Calculated properties

HSE06 hybrid DFT predicts that Li(i)× in elpasolite-type K2LiFeF6 (space group Fm-3m) (30-atom cell, from the pure elements) (remark: doubtful: it includes the strain energy of another functional's geometry) has an energy of formation of -0.52 eV.
r2SCAN meta-GGA predicts that a (11-20)-oriented surface of La2LuScO6 (space group P-6m2) (5.6 Å film) has a γ_surf of 1.13 J/m^2.
r2SCAN meta-GGA predicts that Si(Sb) in Sr4Bi2Sb (space group I-42d) (1 in 4) has a lattice parameter a of 10.08 Å, a c lattice constant of 10.10 Å, an average distance from the dopant site to its 8 nearest neighbors of 3.499 Å and an atomic volume change ΔΩ/Ω_0 of -0.665 %.
DFT (PBEsol) predicts that the (010) surface of In3GaNAs3 (space group Cm) (8.1 Å film) has an E_vac − E_CBM of 4.36 eV.
DFT (PBEsol) predicts that Vac(S)× (2-fold site) in In5As3S3 (space group Pm) (33-atom cell, from the pure elements) has an energy of formation of 1.03 eV.
r2SCAN meta-GGA gives a neutral He interstitial in RbGeO6I (space group P312) (27-atom cell, from the pure elements) an energy of formation of 0.09 eV.
r²SCAN+D3(BJ) predicts that BaSn2O3 (space group C2/c) (remark: doubtful) has a m_e* of 0.58 m0.
DFT (PBEsol) gives Cu(Ti) in L12 TiPd3 (1 in 8) a ΔE_sub of 1.72 eV.
PET-MAD-S 1.6+D3(BJ) (machine-learned potential) gives Cd3HgS2Te2 (space group P3m1) a bulk modulus B_0 of 49 GPa.
WC predicts that Cl(B) in AlB2-type scandium diboride (space group P6/mmm) (1 in 16) (remark: doubtful: it includes the strain energy of another functional's geometry) has a ΔE_sub of 2.76 eV.
GAM gives a (100)-oriented surface of Co4Pt4Ni (space group I4/mmm) (7.9 Å film) a γ_surf of 1.96 J/m^2.
rVV10 predicts that In3Ga3STe5 (space group Cm) has a volume of 32.3 Å3/atom.
DFT (PBEsol) predicts that Cd substituting for In in MgSc2In (space group Cmcm) (1 in 12) has a ΔE_sub of 0.56 eV.
DFT (PBEsol) gives a (101)-oriented surface of Sr2Ag (space group I4/mcm) (13.2 Å film) a workfunction of 2.60 eV.
r2SCAN meta-GGA predicts that Pd2ZnIn (space group P4/mmm) has a lattice parameter a of 3.067 Å and a c lattice constant of 6.669 Å.
r2SCAN meta-GGA predicts that Ag (space group Im-3m) has a density of states within about 0.4 eV of the Fermi energy of 0.288 states/eV per atom.